Computed values

orthorhombic Pca2_1 HfO2 with Al and Ti on 12.5% and 6.25% of the cation sites and compensating V_O on 3.12% of the O sites, stress-free, Hf26Al4Ti2O62 SQS supercell, one configuration by DFT (LDA) (remark: not checked against measurements; the polar phase is strongly distorted) → calculated band gap (counting any defect levels) 2.75 eV
wurtzite GaN with Sr on 12.5% of the cation sites and Hf on 12.5% of the cation sites, stress-free, one quasi-random Ga36Sr6Hf6N48 cell by hybrid DFT (HSE06) (remark: this method missed its lab check) → calculated band gap (counting any defect levels) 1.97 eV
tetragonal (P42/nmc) Hf0.5Zr0.5O2 doped with Sc on 6.25% of the cation sites, with compensating vacancies on 1.56% and uncompensated vacancies on 1.56% of the O sites, stress-free, Hf15Zr15Sc2O62 SQS supercell, one configuration by DFT (r2SCAN) (remark: not checked against measurements) → calculated band gap (counting any defect levels) 1.50 eV
aluminum and scandium co-doped monoclinic Hf0.5Zr0.5O2 (P21/c) on 3.12% and 3.12% of cation sites respectively, with 1.56% of O sites vacant for charge compensation, stress-free, Hf15Zr15AlScO63 SQS supercell, one configuration by DFT (LDA) (remark: not checked against measurements) → calculated band gap (counting any defect levels) 3.69 eV
Sr,Ta-codoped polar orthorhombic ZrO2 (Pca2₁) with 3.12% Sr and 6.25% Ta on the cation sites, stress-free, Zr29Ta2SrO64 SQS supercell, one configuration by DFT (LDA) (remark: not checked against measurements) → calculated band gap (counting any defect levels) 3.59 eV
wurtzite Al0.75Sc0.25N with Ga on 50% of the cation sites, stress-free, one quasi-random Ga24Sc12Al12N48 cell by HSE06 on r²SCAN+rVV10 geometries (remark: this method missed its lab check) → calculated band gap (counting any defect levels) 4.11 eV
silicon-doped Hf0.5Zr0.5O2 in the polar Pca2_1 phase, Si on 6.25% of cation sites, (111) film, in-plane biaxial strain 0%, a single quasi-random Hf15Zr15Si2O64 configuration, best (lowest) unconstrained path found for reversing P in 32 f.u. by HSE06 on r²SCAN+rVV10 geometries → calculated band gap (at the transition state) 5.73 eV
zb-Al0.75Sc0.25N:B with B on 2.08% of cation sites, stress-free, Al35Sc12BN48 SQS supercell, one configuration by HSE06 on r²SCAN+rVV10 geometries (remark: this method missed its lab check) → calculated band gap (counting any defect levels) 3.97 eV